Calculated properties

Ti2PdPt2 in P4/mbm by r2SCAN => calculated electronic band gap E<sub>g</sub> with SOC included 0.00 eV
hexagonal La1 Pt1 Rh1 in P-6m2 by r2SCAN => calculated electronic band gap E<sub>g</sub> with SOC included 0.00 eV
NaCl-type thorium monoarsenide by r2SCAN+rVV10 => calculated electronic band gap E<sub>g</sub> with SOC included 0.00 eV
Pb4Zr3TiO12 in I4mm by HSE06 => calculated electronic band gap E<sub>g</sub> with SOC included 3.01 eV